Computed values

1. uranium vanadium sulfide (U$_{2}$VS$_{6}$) (P2$_{1}$/c, monoclinic): DFT (r2SCAN) volume per atom 20.5 Å³/atom
2. lithium scandium bromide (LiSc$_{2}$Br$_{6}$) (C2/c, monoclinic): r2SCAN+rVV10 volume per atom 27.0 Å³/atom
3. YSc4Mg2 (Cmmm): DFT (r2SCAN) volume per atom 25.7 Å³/atom
4. iridium tin germanide (IrSnGe) (F$\bar{4}$3m, cubic): DFT (r2SCAN) volume per atom 19.5 Å³/atom
5. rubidium rhenium bromide (RbRe$_{3}$Br$_{10}$) (C2/m, monoclinic): r2SCAN+rVV10 volume per atom 29.1 Å³/atom
6. potassium mercury scandium bromide (KHgScBr$_{6}$) (P$\bar{3}$1c, trigonal): r2SCAN+rVV10 volume per atom 33.1 Å³/atom
7. strontium beryllium arsenide (SrBeAs$_{2}$) (Fmm2, orthorhombic): DFT (r2SCAN) volume per atom 21.1 Å³/atom
8. Ti9Mn2Ru18B8 (P4/mbm): DFT (r2SCAN) volume per atom 12.4 Å³/atom
9. Mg4Al3 (P63/m): DFT (r2SCAN) volume per atom 19.4 Å³/atom
10. Ac$_{2}$C$_{2}$I (C2/c, monoclinic): r2SCAN+rVV10 volume per atom 26.0 Å³/atom
11. francium silver uranium selenide (FrAgUSe$_{3}$) (Cmcm, orthorhombic): r2SCAN+rVV10 volume per atom 30.8 Å³/atom
12. ScGeTe$_{3}$ (P2$_{1}$/m, monoclinic): r2SCAN+rVV10 volume per atom 29.7 Å³/atom
13. lanthanum yttrium carbide (LaY$_{2}$C$_{6}$) (C2/m, monoclinic): DFT (r2SCAN) volume per atom 14.9 Å³/atom
14. sodium chromium niobium selenide (Na$_{2}$Cr$_{3}$NbSe$_{8}$) (P2/m, monoclinic): DFT (r2SCAN) volume per atom 23.4 Å³/atom
15. cesium gallium fluoride (Cs$_{2}$GaF$_{5}$) (P4/mmm, tetragonal): DFT (r2SCAN) volume per atom 21.6 Å³/atom
16. NiZn$_{5}$ intermetallic (P$\bar{6}$2m, hexagonal): DFT (r2SCAN) volume per atom 13.0 Å³/atom
17. Rb2KTlBr6 (P21/c): r2SCAN+rVV10 volume per atom 36.0 Å³/atom
18. potassium strontium praseodymium bromide (KSrPrBr$_{6}$) (P$\bar{3}$1c, trigonal): r2SCAN+rVV10 volume per atom 38.3 Å³/atom
19. FeS$_{2}$O$_{8}$ (P1, triclinic): r2SCAN+U volume per atom 13.3 Å³/atom
20. PdAu3Ga3 (C2/m): DFT (r2SCAN) volume per atom 18.3 Å³/atom
21. MnAgSbCl$_{6}$ (P$\bar{3}$1c, trigonal): r2SCAN+U+rVV10 volume per atom 24.8 Å³/atom
22. La$_{2}$CuZn$_{7}$ intermetallic (P$\bar{4}$m2, tetragonal): DFT (r2SCAN) volume per atom 19.0 Å³/atom
23. rubidium sodium neptunium sulfide (RbNa$_{2}$Np$_{3}$S$_{8}$) (Cm, monoclinic): r2SCAN+rVV10 volume per atom 28.5 Å³/atom
24. C$_{20}$H$_{14}$ClN (P$\bar{1}$, triclinic): r2SCAN+rVV10 volume per atom 10.0 Å³/atom
25. potassium hexafluorohafnate (Fm$\bar{3}$m, cubic): DFT (r2SCAN) volume per atom 17.1 Å³/atom
26. C$_{10}$H$_{10}$N$_{2}$O$_{8}$S$_{2}$Zn (P$\bar{1}$, triclinic): r2SCAN+rVV10 volume per atom 10.0 Å³/atom
27. lanthanum titanium tantalum oxide (LaTiTaO$_{6}$) (Pna2$_{1}$, orthorhombic): DFT (r2SCAN) volume per atom 12.6 Å³/atom
28. Zr$_{3}$ZnAl intermetallic (Cmcm, orthorhombic): DFT (r2SCAN) volume per atom 20.0 Å³/atom
29. strontium tantalum oxide (Sr$_{5}$Ta$_{5}$O$_{17}$) (Pnnm, orthorhombic): DFT (r2SCAN) volume per atom 13.8 Å³/atom
30. lithium platinum germanide (Li$_{3}$Pt$_{2}$Ge$_{2}$) (R$\bar{3}$m, rhombohedral): DFT (r2SCAN) volume per atom 14.9 Å³/atom
31. LaAg$_{3}$Sn$_{2}$ intermetallic (C2/m, monoclinic): DFT (r2SCAN) volume per atom 23.2 Å³/atom
32. Ni$_{2}$Cu$_{7}$Zn$_{3}$ intermetallic (I4/mmm, tetragonal): DFT (r2SCAN) volume per atom 11.7 Å³/atom